α-aluminium oxide (R-3c, no. 167), complex of a F substitutional on O and a N substitutional on O (F_O–N_O), charge -1, spin 1/2, about C1 symmetry, nucleus: O with 4 Al at 1.82 to 2.01 Å, 3.46 Å from the atom with the most spin; HSE06 (remark: this charge is never the stable one); principal component of A(¹⁷O) with the smallest absolute value: -21.0 MHz; ¹⁷O HFC principal value Aii (second largest in magnitude): -21.1 MHz; ¹⁷O HFC principal value Aii (greatest in magnitude): -24.6 MHz; A_iso^core(¹⁷O): 0.30 MHz